Calculations on rock-salt rubidium chloride in Fm-3m with PBE yield a static permittivity of 5.7. Experiment gives it a static permittivity of 5.2 (NaCl type).
Calculations on Al5BN6 in P3m1 (under 7.5 GPa pressure) with r2SCAN yield a lattice constant a of 3.000 Å, a lattice constant c of 14.47 Å, a density of 3.383 g/cm³, a mean distance to the nearest neighbour of 1.783 Å, a shortest distance from N to its first shell of neighbours of 1.505 Å and a longest distance from N to its first shell of neighbours of 1.883 Å.
With PBE+U, we obtain for FeVMgO4 in Cmcm a lattice constant a of 5.799 Å, a lattice constant b of 8.781 Å and a lattice constant c of 6.548 Å.
With vdW-DF-C09, we obtain for perovskite strontium ferrate(IV) an energy of formation of -2.48 eV/atom.
With rSCAN, we obtain for K2BrI in P4/mmm (+6.75% shear strain between [100] and [001]) a theoretical band gap of 3.73 eV.
With PBEsol, we obtain for a nanosheet of ordered GeS0.5Se0.5 (biaxially strained in plane by +2.4%) a mean distance to the nearest neighbour of 2.433 Å, a height between the outermost atoms of 2.468 Å, a shortest distance from Ge to its first shell of neighbours of 2.360 Å and a longest distance from Ge to its first shell of neighbours of 3.090 Å.
Calculations on In8N7As in Fmm2 with PET-OMat-S (machine-learned potential) yield a bulk modulus of 104 GPa.
Calculations on chalcopyrite lithium aluminum telluride with PBEsol yield a mean electron mass of 0.38 m_e.
Calculations on YNbC2 in R-3m with MACE-MPA-0 (machine-learned potential) yield a bulk modulus of 206 GPa.
With PET-OMat-S (machine-learned potential), we obtain for TaNbN2 in Pm an energy of formation of -1.12 eV/atom.
Calculations on LiCl (lithium chloride) in P63mc (uniaxially strained by +1.6% along [0001]) with GW (G₀W₀@LDA) yield a theoretical smallest direct gap of 8.840 eV. In the lab, unstrained LiCl (rock salt, Fm-3m) shows a band gap of 9.4 eV (mostly low-temperature values).
With GFN1-xTB (tight binding), we obtain for W3MoS8 in P-6m2 a volume of 17.1 Å³/atom.
With PBE, we obtain for PbSO4 in Pmn21 (on the lattice of CdSO4) a mean electron mass of 0.62 m_e.
Calculations on Hf3Nb3Al6C10 in P-3m1 with SevenNet-l3i5 (machine-learned potential) (remark: without LO-TO splitting) yield a top optical phonon of 840 cm-1.
Calculations on B20 osmium monosilicide with HSE06@PBE yield a theoretical band gap of 0.98 eV. Experiment gives it a band gap of 0.34 eV (cubic FeSi type, 300 K).
Calculations on MoSSe in P-6m2 (uniaxially strained by -1.5% along [11-20]) with PBE yield a hole mass (harmonic mean over directions) of 0.818 m_e.
Calculations on RuPd2Co3Si3 in Amm2 (+2.25% shear strain between [001] and [100]) with PBEsol yield a density of states within about 0.2 eV of the Fermi level of 0.882 states/eV per atom, a spin polarisation near the Fermi level of -29.72 %, a largest spin moment on one atom of 0.778 μB, an energy relative to the unstrained cell of 1.913 meV/atom and a shear stress of 2.221 GPa.
With PBE, we obtain for InSc2YN4 in I-4m2 (+2% biaxial (001) strain at constant perpendicular cell length) a mean distance to the nearest neighbour of 2.277 Å, a shortest distance from N to its first shell of neighbours of 2.228 Å and a longest distance from N to its first shell of neighbours of 2.441 Å.
With optB86b-vdW, we obtain for Sc3CoC4 in Immm a density of states within about 0.2 eV of the Fermi level of 0.379 states/eV per atom.
With PBEsol, we obtain for ZrWTiC2 in R3m a density of states within about 0.2 eV of the Fermi level of 0.317 states/eV per atom.
With MACE-MPA-0 (machine-learned potential), we obtain for ordered Ge0.25Si0.75 in Pmn21 (biaxially strained by -1.5% in the (001) plane) a lowest optical phonon at the zone centre (negative if imaginary) of 100.6 cm⁻¹.
Calculations on ZrHfMg4O8 in C2/m with PBEsol yield a mean electron mass of 1.14 m_e.
Calculations on Sn2ZrTiO6 in P4mm (at 2 GPa) with MS2 yield a theoretical band gap of 1.55 eV.
With PBEsol, we obtain for SnMo2TiSe8 in C2/m (uniaxially strained by -2% along [001]) a lattice constant a of 11.88 Å, a lattice constant b of 6.741 Å, a lattice constant c of 7.601 Å, a density of 6.222 g/cm³, a mean distance to the nearest neighbour of 2.543 Å and a shortest distance from Sn to its first shell of neighbours of 2.735 Å.